Within LDA, In substituting for Ta in Ba2TaRuO6 [Fm-3m] (1 in 4) is found to have a density of states within about 0.4 eV of the Fermi energy of 0.393 states/eV per atom, a spin polarisation near the Fermi level of -33.92 %, a net spin magnetic moment per cell of 5.158 μB and a largest local spin magnetic moment μ<sub>spin</sub> of 0.961 μB.